{"formula": "ZnSiN2", "sg": "P3m1", "case": "+1.6% uniaxial strain along [1-100]", "xc": "DFT (PBEsol)", "mean transverse strain [%]": -0.389}
{"formula": "molysite (ferric chloride)", "sg": "R-3, rhombohedral", "case": "+2% [11-20] uniaxial strain", "xc": "rVV10", "remark": "not the ground state", "lattice constant c [Å]": 17.15, "density [g/cm³]": 2.876, "mean distance to the nearest neighbour [Å]": 2.402, "shortest distance from Cl to its first shell of neighbours [Å]": 2.395, "longest distance from Cl to its first shell of neighbours [Å]": 2.440, "mean transverse strain [%]": -0.526, "experimental value": "unstrained FeCl3 (R-3): a = 6.06, c = 17.41 Å (298 K), density = 2.9 g/cm³ (given as specific gravity)"}
{"formula": "AgAl3", "sg": "Cmmm", "xc": "DFT (PBEsol)", "volume [Å³ per atom]": 16}
{"formula": "hexagonal AlBNP", "sg": "P-6m2, hexagonal", "case": "(0001) plane strained biaxially by -0.75%", "xc": "PBE+D3(BJ)", "remark": "without LO-TO splitting", "top optical phonon [cm⁻¹]": 1050}
{"formula": "orthorhombic Fe2Co2PtNi3", "sg": "Pmm2, orthorhombic", "case": "-2.4% [100] uniaxial strain", "xc": "DFT (PBE)", "volume [Å³ per atom]": 12}
{"formula": "cubic LiCaIn2", "sg": "F-43m, cubic", "xc": "DFT (PBEsol)", "lowest optical phonon at the zone centre (negative if imaginary) [cm⁻¹]": 96.44}
{"formula": "monoclinic WRu3O8", "sg": "P2/m, monoclinic", "case": "(001) plane strained biaxially by +4.5%", "xc": "r2SCAN meta-GGA", "longest distance from O to its first shell of neighbours [Å]": 2.092, "strain normal to the (001) plane [%]": -6.763}
{"formula": "monoclinic Mg3In3Si2", "sg": "Pm, monoclinic", "case": "(001) plane strained biaxially by -3.6%", "xc": "DFT (PBE)", "lattice constant a [Å]": 6.515, "lattice constant b [Å]": 4.099, "lattice constant c [Å]": 6.875, "density [g/cm³]": 4.446, "mean distance to the nearest neighbour [Å]": 2.711, "shortest distance from In to its first shell of neighbours [Å]": 2.660}